{"formula": "α-diniobium carbide", "sg": "#62", "xc": "r²SCAN+rVV10//rev-vdW-DF2", "remark": "not checked against measurements", "energy of formation [eV per atom]": -0.60, "expt.": "Nb2C (Co2N type): formation enthalpy -44.5 kcal/mol (298 K)"}